Simulation summary

Cu (Fm-3m), Cu vacancy at the 1/2⟨110⟩ edge dislocation, Burgers vector 1/2⟨110⟩, line along ⟨112⟩, glide plane (111), one defect per 8.7 Å of line; r²SCAN on PBEsol geometries (remark: this method missed its lab check); defect–dislocation binding energy, positive for attraction 0.32 eV
hydrogen-passivated silicon (001) 2×1 surface having SB steps with rebonded edge atoms, reaction GeH2(g) + H* → GeH3* (insertion in a surface bond) at a surface Si atom that is rebonded to a step, surface cell area 4.73 nm²; transition-state theory on r²SCAN+rVV10 (remark: not checked against measurements); log₁₀ of the first-order rate constant for reaction from the adsorbed state, in s⁻¹, at 400 °C 11.3; log₁₀ of the first-order rate constant for reaction from the adsorbed state, in s⁻¹, at 600 °C 11.6; log₁₀ of the first-order rate constant for reaction from the adsorbed state, in s⁻¹, at 800 °C 11.8; log₁₀ of the first-order rate constant for reaction from the adsorbed state, in s⁻¹, at 1000 °C 12.0
O-vacancy defect near the interface between HfO2 and Si(001), 3.8 Å into the amorphous HfO2 from interface 1, the upper (001) face of Si against HfO2, at a site bonded to 4 Hf, Fermi level at the VBM of Si, against O2 molecules; r2SCAN meta-GGA (remark: one site in one model; not checked against measurements); E_f (q = +1) 4.68 eV; E_f (q = 0) 6.25 eV
amorphous 1:2:1 indium-gallium-zinc oxide, Zn atom (bonded to 4 O; 3.43 Å from the defect) at interstitial H (charge +1; as a hydroxyl; nearest metals Ga at 2.5 Å, Ga at 2.5 Å, In at 2.6 Å, Ga at 2.9 Å and Ga at 3.3 Å); r2SCAN meta-GGA (remark: such values missed their lab check; a learned potential made the glass); zinc-67 quadrupolar coupling C_Q 19.8 MHz; EFG tensor asymmetry 0.29
the gas-phase reaction PtF5 → PtF4 + F; r²SCAN-D4//PBE0-D3(BJ) (remark: not checked against measurements; spin-orbit coupling is treated only roughly); ΔH_298K of reaction 153.7 kJ mol⁻¹
CHOH on Mo(110) in the presence of preadsorbed Cp (2.3 × 10¹⁴ cm⁻²), 1.75 nm² surface supercell; rev-vdW-DF2; minimum adsorbate–surface C–Mo distance 2.10 angstrom; minimum adsorbate–surface H–Mo distance 2.07 angstrom; minimum adsorbate–surface O–Mo distance 2.31 angstrom; internal C-H bond length of the adsorbate 1.15 angstrom; internal C-O bond length of the adsorbate 1.47 angstrom; internal O-H bond length of the adsorbate 0.98 angstrom
a-SiO2 slab carrying 1.4 free OH per nm² of surface, etch step (*O)3SiF + HCl(g) → (*O)2SiClF + *OH (HCl breaking the Si-O back bond), at the Si atom initially bonded to one F (1.58 Å) and three O (1.62, 1.64, 1.66 Å), 1.66 Å bond cleaved, 1.45 nm² surface cell; transition-state theory on RPBE//r²SCAN+rVV10 (remark: r2SCAN+rVV10 missed its lab check on barriers; one patch of a glass that a learned potential made; one site of one small amorphous model; the surface is metastable, as it has a lower form); log10 of the elementary-step rate per free surface site in s⁻¹ from the gas at p = 1 Torr and T = 25 °C -20.9; log10 of the elementary-step rate per free surface site in s⁻¹ from the gas at p = 1 Torr and T = 250 °C -10.9; log10 of the elementary-step rate per free surface site in s⁻¹ from the gas at p = 1 Torr and T = 600 °C -5.6
2H-WSe2 (P63/mmc) with N on 6.25% of the Se sites (2.0×10²¹ cm⁻³), bulk layered crystal, periodic array of neutral dopants, at the undoped r2SCAN+rVV10 lattice, no spin-orbit coupling; LAK on r²SCAN+rVV10 geometries (remark: not checked against measurements; its carriers are neither clearly free nor bound); dopant-induced shift of the lowest CBM sublevel 0.098 eV; spectral weight of the lowest level of the split conduction band edge 44 %; shift with doping of the next-to-lowest level of the split conduction band minimum (CBM) 0.272 eV; Bloch spectral weight of the next-to-lowest level of the split CB edge 20 %; doping-induced shift of the third-lowest sublevel of the split conduction band edge 0.353 eV; spectral weight of the third-lowest level into which the conduction band edge splits 14 %
gas-phase protolysis Cu(Me-amd) + N2H4 → Cu(NH2NH) + HMe-amd, HMe-amd: N,N'-dimethylacetamidine, Me-amd: N,N'-dimethylacetamidinate; r²SCAN-D4//ωB97X-D3(BJ) (remark: the same calculation in ωB97M-V missed its lab check on activation energies; the saddle lies below the separated products); Δ‡H at 298 K (singlet PES, referenced to separated reactants) -107.2 kJ mol⁻¹
an extra Rh atom in amorphous HfO2, charge 0, mean over cells; r2SCAN meta-GGA (remark: a learned potential made the glass); Bader charge on the rhodium (Rh) atom at the migration transition state 0.15 e; transition-state total magnetic moment for migration 1 μB; distance between Rh and the closest neighboring atom in the activated state of migration 2.06 angstrom; E_strain of the glass (transition state of migration) 1.28 eV
surface reaction Al(C2H5)Br2* → Al(C2H5)Br* + Br* on the Al-terminated γ-TiAl(110) surface; RPBE//rev-vdW-DF2; forward activation barrier from the adsorbed reactant 0.09 eV; apparent activation energy relative to the gas-phase reactant -0.84 eV
clean (110) surface of tungsten, surface W atom (bonded to 10 W, and to C of the adsorbate; level with the adsorbate-free surface's top heavy atom) beside intact adsorbed EtCOOH, adsorbed at a surface density of 0.88 × 10¹⁴ per cm²; RPBE ΔSCF on r²SCAN+rVV10 geometries (remark: its lab check passed, but had no case like this); W 4f7/2 core-level binding energy relative to EF (calibrated against one experimental peak) 31.12 eV; W 4f7/2 relative binding energy (substrate line set to zero) -0.27 eV
heavily F-doped In2O3 (Ia-3) with 2.08% substitution on the O sublattice (9.5×10²⁰ cm⁻³), non-SOC calculation, ordered array of neutral impurities, host at its undoped r2SCAN lattice constants; LAK on r²SCAN geometries (remark: not checked against measurements); impurity scattering potential for electrons (rms matrix element times cell volume) at q = 0.62 Å⁻¹ and 1.21 eV from the conduction band edge 31 eV Å³
a-InGaZnO4, O atom (bonded to 2 In, 1 Ga and 1 Zn; 3.03 Å from the defect) at an O vacancy holding two H (charge 0; as two H on metals; the missing O was bonded to 1 In and 2 Ga; nearest metals Ga at 2.0 Å, Ga at 2.0 Å, In at 2.4 Å, Zn at 2.9 Å and Zn at 3.0 Å); r2SCAN meta-GGA (remark: not checked against measurements; a learned potential made the glass; with the core hole its sign may differ); O 1s XPS binding energy shift (initial-state approximation) referenced to the mean of all O sites in the defect-free film 0.00 eV; initial-state O 1s core-level binding energy shift relative to the same atom in the defect-free structure -0.01 eV
As• defect bonded to one each of Al, Ga and In near the Al2O3/In0.5Ga0.5As(001) (As-terminated) interface, interface 2: In0.5Ga0.5As(001)/Al2O3, lower In0.5Ga0.5As face, As termination, 0.8 Å into In0.5Ga0.5As; HISS (remark: one site in one model; the defect moves or rebonds away from this site; the same calculation in HSE06 failed its lab check on Si and SiC); thermodynamic charge transition level ε(+1/-1) referenced to the In0.5Ga0.5As valence band maximum 0.56 eV
Pca2_1 ZrO2 (111) slab in vacuum (5 cation layers), top and bottom surfaces each with 4 NH replacing oxygen per 46 Å² cell, polar direction c; r²SCAN+rVV10 (remark: the same calculation in HSE06 missed its lab check; sensitive to the arrangement of H; the k-mesh can miss a band edge); bulk-based ionization potential (IP) of the positive polar face 4.85 eV; bulk-referenced ionization potential of the negatively polarized surface 6.12 eV
(110)-oriented CuAl surface (C2/m), outer planes as cut: Al/Cu/Cu/Cu at depths of 0.0/0.2/0.6/1.0 Å, axes: 12.1 × 4.1 × 6.9 Å; rev-vdW-DF2 (remark: not checked against measurements); vacuum work function 4.58 eV
clean Ge(001)-2×1 at an in-plane strain of +1.5%, reaction Si2H6(g) → SiH3* + SiH3* (dissociative adsorption; the two halves go to facing atoms of two dimer rows) at whichever two nearby dimer atoms give the lowest path (bare Ge and bare Ge), surface cell area 2.64 nm²; transition-state theory on r²SCAN+rVV10 (remark: this method missed its lab check on barriers; a lower path may exist); common logarithm of the barrier-crossing frequency per free site, in s⁻¹, from the gas at 1 Torr and 300 °C -2.7; common logarithm of the barrier-crossing frequency per free site, in s⁻¹, from the gas at 1 Torr and 400 °C -2.1; common logarithm of the barrier-crossing frequency per free site, in s⁻¹, from the gas at 1 Torr and 500 °C -1.7; log₁₀ of the first-order rate constant for reaction from the adsorbed state, in s⁻¹, at 300 °C 3.8; log₁₀ of the first-order rate constant for reaction from the adsorbed state, in s⁻¹, at 400 °C 5.0; log₁₀ of the first-order rate constant for reaction from the adsorbed state, in s⁻¹, at 500 °C 5.9
the reaction Ti(NH2)F2* → Ti(NH)F2* + H* on N/Ti-terminated TiN(100); harmonic transition-state theory on RPBE//rev-vdW-DF2; log10 k_fwd (s⁻¹) at 200 °C 3.9; log10 k_fwd (s⁻¹) at 300 °C 5.4; log10 k_fwd (s⁻¹) at 400 °C 6.5; log10 of the reverse reaction rate per site in s⁻¹ at unit coverages and 300 °C 5.8
SiH2 transfer from adsorbed cyclo[CH(SiH2)CHCHCHCH] to the Si-terminated IrSi(011) surface (indexed with b < a < c) to leave adsorbed Cp; harmonic transition-state theory on rev-vdW-DF2 (remark: this method missed its lab check on barriers; the saddle is mainly another motion than the bond's breaking); log10 k_fwd (s⁻¹) at 200 °C 6.5; log10 k_fwd (s⁻¹) at 300 °C 7.6; log10 k_fwd (s⁻¹) at 400 °C 8.5; log10 of the reverse reaction rate per site in s⁻¹ at unit coverages and 300 °C 9.4
uncovered amorphous Al2O3 surface, reaction Al(OCH3)* + CH3OH(g) → Al(OCH3)2* + H* (on O) at a top Al atom (originally bonded to 3 O), surface unit cell of 1.11 nm²; RPBE//r²SCAN+rVV10 (remark: not checked against measurements; one patch of a glass that a learned potential made); ligand uptake energy (negative = exothermic) -1.24 eV
amorphous HfO2 on amorphous SiO2, O atom (bonded to 1 Si at 1.62 Å and 2 Hf at 2.20 to 2.22 Å; 2.5 Å from the defect's centre; 0.2 Å into the amorphous HfO2 from the interface) at an O vacancy with added F (charge -1; 1.6 Å into the amorphous HfO2 from the interface) in a stack; r²SCAN ΔSCF on HSE06 geometries (remark: atoms' shifts narrowly missed their lab check; one small model of the interface; includes a wider rearrangement of the stack; atoms move off their sites); EB − ⟨EB⟩ for O 1s (average taken inside the amorphous HfO2 without the defect) 0.32 eV
gas-phase dissociative electron attachment e⁻ + HfCl(OMe) → Hf(OMe) + Cl⁻; r²SCAN-D4//ωB97X-D3(BJ) (remark: not checked against measurements; the spin-orbit correction may lower a closed shell slightly too much); thermochemical threshold at 0 K 1.70 eV
gaseous InMe(SiH3)⁻, singlet, anion of: methyl(silyl)indium; ωB97X-D3(BJ); q_Hirshfeld(In) -0.15 e; Hirshfeld partial charge on the methyl (Me) ligand -0.39 e; Hirshfeld partial charge on the silyl ligand -0.46 e
gaseous CS, name: carbon monosulfide; CCSD(T)//ωB97X-D3(BJ); vertical ionization energy 11.34 eV; IP_ad 11.33 eV
β-Si3N4(0001) with 6.0 OH and 6.0 NH per nm², reaction OH* + Hacac → acac* + H2O (Hacac = acetylacetone (enol)), 1.50 nm² cell; HSE06-D3(BJ)//r²SCAN+rVV10 (remark: not checked against measurements; the slab has a lower form); ΔE_rxn (separated reactants → adsorbed products) -0.27 eV; reaction energy from the separated reactants to the separated products 0.11 eV; byproduct desorption energy, E_des 0.38 eV
monoclinic HfO2 (P21/c), (N_O–Li_i) defect complex, most stable configuration of each charge state; HSE06 hybrid DFT (remark: the pair may not be bound; its two charges lie on unlike sites or axes; not checked against measurements); (2+/0) defect level above the top of the valence band 1.45 eV; pressure derivative of the (+2/0) level position above the valence-band maximum -6 meV/GPa; pressure coefficient of the depth of the (+2/0) charge transition level below the conduction band edge 6 meV/GPa
NH2 on the fully Si–OH terminated 4H-SiC(0001) surface, molecularly adsorbed at 1.02 per nm²; RPBE-D3//r²SCAN+rVV10 (remark: not checked against measurements; an idealized termination); adsorption energy (negative if bound) -0.27 eV
atomic aluminum adsorbed on cobalt (0001); rev-vdW-DF2; q_ads (Bader) 0.88 e; adsorption-induced work function shift Δφ for a surface area of 0.85 nm² per adsorbate -0.46 eV; highest-frequency harmonic mode of the adsorbate 271 cm^-1
amorphous hydrogenated silicon nitride (SiN:H) with 20 atomic percent hydrogen (simulation cell Si44N62H26), one H2 molecule, most stable location in one simulation box, center-to-nearest-atom distance in undisturbed glass: 2.26 Å, shortest H···H contact: 2.25 Å; r²SCAN on r²SCAN+rVV10 geometries (remark: not checked against measurements; the glass is a bond-switching model); gas insertion energy E_ins (w.r.t. the free gas, negative for binding) -0.07 eV
rutile SnO2 (P42/mnm), H_i, charge +1, Cs symmetry, atom: the defect's H, with 1 O as neighbours; r2SCAN meta-GGA; H···O distance to the nearest acceptor that the O–H bond points toward 2.06 angstrom; O···O distance to the nearest acceptor that the O–H bond points toward 3.03 angstrom; O-H···O angle to the nearest acceptor that the O-H bond points toward 170 deg
rhombohedral perovskite LaAlO3, Cu_Al, most stable configuration of each charge state; DD-r²SCAN (remark: rough, as the host's stress is far from linear; not checked against measurements); defect relaxation volume for q = 0 3.1 Å3